Crystal & Functional & Remark & Result \\
\hline
ZrSe$_{3}$(001) on top of monoclinic BiVO$_{4}$(010) & r2SCAN+rVV10 with HSE06 band edges & - & valence band discontinuity ΔE$_{v}$ (positive if higher in ZrSe$_{3}$) 1.89 eV; conduction band discontinuity ΔE$_{c}$ (positive if higher in ZrSe$_{3}$) -0.302 eV \\
Rb$_{2}$S(110) on top of CuGaS$_{2}$(110) & r2SCAN+rVV10 with HSE06 band edges & - & valence band discontinuity ΔE$_{v}$ (positive if higher in Rb$_{2}$S) -0.720 eV; conduction band discontinuity ΔE$_{c}$ (positive if higher in Rb$_{2}$S) 0.0565 eV \\
YSF(0001) on top of LaSeF(0001), lattice match 3 & r2SCAN+rVV10 with HSE06 band edges & - & valence band discontinuity ΔE$_{v}$ (positive if higher in YSF) 0.0787 eV; conduction band discontinuity ΔE$_{c}$ (positive if higher in YSF) 1.16 eV \\
Ba$_{2}$ZnSb$_{2}$(010) on top of trigonal SiO$_{2}$(01$\bar{1}$1) & r2SCAN+rVV10 with HSE06 band edges & - & valence band discontinuity ΔE$_{v}$ (positive if higher in Ba$_{2}$ZnSb$_{2}$) 3.86 eV; conduction band discontinuity ΔE$_{c}$ (positive if higher in Ba$_{2}$ZnSb$_{2}$) -3.39 eV \\
Cu$_{2}$ZnSnS$_{4}$(001) on top of La$_{3}$TaO$_{7}$(100) & r2SCAN+rVV10 with HSE06 band edges & - & valence band discontinuity ΔE$_{v}$ (positive if higher in Cu$_{2}$ZnSnS$_{4}$) 1.89 eV; conduction band discontinuity ΔE$_{c}$ (positive if higher in Cu$_{2}$ZnSnS$_{4}$) -1.71 eV \\
Sr$_{2}$PdO$_{3}$(001) on top of SrS$_{2}$(112) & r2SCAN+rVV10 with HSE06 band edges & - & valence band discontinuity ΔE$_{v}$ (positive if higher in Sr$_{2}$PdO$_{3}$) -0.749 eV; conduction band discontinuity ΔE$_{c}$ (positive if higher in Sr$_{2}$PdO$_{3}$) -1.09 eV \\
KZnF$_{3}$(110) on top of InGaP$_{2}$(100) [zincblende (110)] & r2SCAN+rVV10 with HSE06 band edges & - & valence band discontinuity ΔE$_{v}$ (positive if higher in KZnF$_{3}$) -3.74 eV; conduction band discontinuity ΔE$_{c}$ (positive if higher in KZnF$_{3}$) 0.858 eV \\
F-43m ScPtSb(110) on P42/nmc ZrO2(100) & r2SCAN+rVV10 with HSE06 band edges & - & valence band discontinuity ΔE$_{v}$ (positive if higher in ScPtSb) 3.90 eV; conduction band discontinuity ΔE$_{c}$ (positive if higher in ScPtSb) -1.01 eV \\
Fm-3m CsF(100) on Fm-3m MgO(100) & r2SCAN+rVV10 with HSE06 band edges & - & valence band discontinuity ΔE$_{v}$ (positive if higher in CsF) -3.02 eV; conduction band discontinuity ΔE$_{c}$ (positive if higher in CsF) -2.37 eV \\
Sc$_{2}$Se$_{3}$(001) on top of Ba$_{2}$TiSi$_{2}$O$_{8}$(110) & r2SCAN+rVV10 with HSE06 band edges & - & valence band discontinuity ΔE$_{v}$ (positive if higher in Sc$_{2}$Se$_{3}$) 3.41 eV; conduction band discontinuity ΔE$_{c}$ (positive if higher in Sc$_{2}$Se$_{3}$) -1.21 eV \\
YN(100) on top of RbAlF$_{4}$(001) & r2SCAN+rVV10 with HSE06 band edges & - & valence band discontinuity ΔE$_{v}$ (positive if higher in YN) 4.02 eV; conduction band discontinuity ΔE$_{c}$ (positive if higher in YN) -4.58 eV \\
SiSe$_{2}$(010) on top of BiS$_{2}$(10$\bar{1}$) & r2SCAN+rVV10 with HSE06 band edges & - & valence band discontinuity ΔE$_{v}$ (positive if higher in SiSe$_{2}$) -0.684 eV; conduction band discontinuity ΔE$_{c}$ (positive if higher in SiSe$_{2}$) 0.546 eV \\
Sr$_{3}$As$_{4}$(010) on top of Ba$_{3}$P$_{4}$(010) & r2SCAN+rVV10 with HSE06 band edges & - & valence band discontinuity ΔE$_{v}$ (positive if higher in Sr$_{3}$As$_{4}$) -0.0325 eV; conduction band discontinuity ΔE$_{c}$ (positive if higher in Sr$_{3}$As$_{4}$) 0.0276 eV \\
ZnPdF$_{6}$(01$\bar{1}$2) on top of rhombohedral Al$_{2}$O$_{3}$(01$\bar{1}$2) & r2SCAN+rVV10 with HSE06 band edges & - & valence band discontinuity ΔE$_{v}$ (positive if higher in ZnPdF$_{6}$) -0.599 eV; conduction band discontinuity ΔE$_{c}$ (positive if higher in ZnPdF$_{6}$) -4.89 eV \\
Bi$_{2}$OS$_{2}$(001) on top of CaS(100), lattice match 2 & r2SCAN+rVV10 with HSE06 band edges & - & valence band discontinuity ΔE$_{v}$ (positive if higher in Bi$_{2}$OS$_{2}$) 0.177 eV; conduction band discontinuity ΔE$_{c}$ (positive if higher in Bi$_{2}$OS$_{2}$) -2.28 eV \\
trigonal Pr$_{2}$O$_{3}$(01$\bar{1}$1) on top of trigonal SiO$_{2}$(10$\bar{1}$0) & r2SCAN+rVV10 with HSE06 band edges & 4f levels left out & valence band discontinuity ΔE$_{v}$ (positive if higher in Pr$_{2}$O$_{3}$) 1.44 eV; conduction band discontinuity ΔE$_{c}$ (positive if higher in Pr$_{2}$O$_{3}$) -1.23 eV \\